Computed values

a free-standing (110) film of 6 cation layers cut from tetragonal (P42/nmc) ZrO2, indexed on a 3.6 × 3.6 × 5.2 Å cell, 1×2 cell, bare, held to its symmetry
functional: r2SCAN+rVV10
remark: the same calculation in HSE06 missed its lab check; keeps its phase only while its symmetry is held; the k-mesh can miss a band edge
ionization energy from the bulk VBM averaged over both surfaces: 8.40 eV

unsupported (011) nanosheet comprising 8 cationic layers of orthorhombic Pca21-Hf$_{0.5}$Zr$_{0.5}$O$_{2}$, polar axis c, Hf and Zr in alternate planes, with 3 × (O replaced by 2 F) on each face per 37 Å² cell
functional: one-shot HSE06 on r2SCAN+rVV10 orbitals and geometries
remark: not checked against measurements; the k-mesh can miss a band edge
ionization potential of the positively poled surface: 9.29 eV
ionisation potential at the negatively polarised face: 10.49 eV
E$_{vac}$ − E$_{CBM}$ at the positive polar face: 4.11 eV
depth of the conduction band minimum below the vacuum level of the negative polar face: 5.31 eV
calculated band gap (counting any surface states): 5.18 eV

unsupported 5-cation-layer HfO$_{2}$ (101) slab cleaved from the tetragonal P42/nmc phase, indexed on a 3.6 × 3.6 × 5.2 Å cell, 2×1 cell, bare
functional: one-shot HSE06 on r2SCAN+rVV10 orbitals and geometries
remark: this method missed its lab check; the k-mesh can miss a band edge
ionization energy from the bulk VBM averaged over both surfaces: 8.39 eV